First-principles data

Compound; System; Theory; Remark; Result
bare, unpassivated (001) surface of the C54 polymorph of TiSi2; "surface Ti atom (bonded to 8 Si, and to Cl of the adsorbate; 0.1 Å above the adsorbate-free surface's top heavy atom) beside reacted ClF3 (split into Cl (on Ti) and 3 × F (on Ti)), coverage 0.64 × 10¹⁴ cm⁻²"; r²SCAN ΔSCF on r²SCAN+rVV10 geometries; "its lab check passed, but had no case like this; the thin slab distorts; the surface is metastable, as it has a lower form; other products may be lower"; "Ti 2p3/2 binding energy shift relative to the substrate peak 0.97 eV; initial-state contribution to the Ti 2p3/2 core-level shift relative to the substrate peak 1.23 eV; relaxation contribution to the Ti 2p3/2 chemical shift with respect to the substrate peak -0.26 eV"
clean TiN(100); Ti atom (bonded to 4 Cl, and to N of the surface) of intact adsorbed TiCl4, coverage 0.86 × 10¹⁴ cm⁻²; RPBE ΔSCF on r²SCAN+rVV10 geometries; "not checked against measurements; less sure for a transition metal in a compound"; ΔBE(Ti 2p3/2) vs. Ti bonded to 4 Cl in gas-phase TiCl4, after adding the work function Φ of the adsorbate-free surface -7.14 eV